First-principles data

Mg30ZnCoO32 (P4/mmm) by HSE06 => magnitude of the largest Co magnetic moment within atomic spheres 2.62 μ_B
HfGeSe3 (Pnma) by r2SCAN+rVV10 => ΔH_f -1.0 eV atom⁻¹
Na2YHgF8 (P-1) by r²SCAN => calculated minimum direct band gap 0.97 eV, bandgap calculated with spin–orbit coupling (SOC) 0.84 eV
AgBi3O6 (P2/m) by r²SCAN => mean atomic volume 15 Å^3/atom